At the DFT-PBE level, IrPt2NiSi4 [#6] (P = 16 GPa) shows a density of states within about 0.2 eV of the Fermi energy of 0.238 states/eV per atom.